Computed values

- MgGa$_2$GeN$_4$ (I$\bar{4}$), V$_{\mathrm{Mg}}^{0}$, 40-site supercell: GGA-PBEsol mean outward shift of the defect site's first shell of neighbours 0.091 Å, largest shift of a host atom 0.093 Å
- OsRuAl$_4$ (C2/m), V$_{\mathrm{Al}}^{0}$ (next to 9 Al, 3 Os and 2 Ru), 36-site supercell: GGA-PBEsol mean outward shift of the defect site's first shell of neighbours -0.036 Å, largest shift of a host atom 0.250 Å
- Y$_2$Al$_3$N$_5$ (R$\bar{3}$m), V$_{\mathrm{Y}}^{0}$, 40-site supercell: GGA-PBEsol mean outward shift of the defect site's first shell of neighbours 0.083 Å, largest shift of a host atom 0.116 Å
- BaPtSb (P$\bar{6}$m2), V$_{\mathrm{Sb}}^{0}$, 24-site supercell: GGA-PBEsol mean outward shift of the defect site's first shell of neighbours 0.161 Å, largest shift of a host atom 0.161 Å
- HfSnS4 (P3m1), neutral S vacancy (site 3 of 4), 24-atom cell: r2SCAN+D3(BJ) mean outward shift of the defect site's first shell of neighbours 0.061 Å, largest shift of a host atom 0.065 Å
- ordered Hf$_{0.5}$Ti$_{0.5}$C (R$\bar{3}$m), V$_{\mathrm{Ti}}^{0}$, 28-site supercell: GGA-PBEsol mean outward shift of the defect site's first shell of neighbours 0.096 Å, largest shift of a host atom 0.102 Å
- MoIr (P$\bar{6}$m2), Ir$_{\mathrm{Mo}}^{0}$, 36-site supercell: GGA-PBEsol mean outward shift of the defect site's first shell of neighbours -0.007 Å, largest shift of a host atom 0.024 Å
- GaZnAlO$_4$ (R3m), V$_{\mathrm{O}}^{0}$ (next to 1 Ga and 3 Zn), 28-site supercell: GGA-PBEsol mean outward shift of the defect site's first shell of neighbours -0.112 Å, largest shift of a host atom 0.387 Å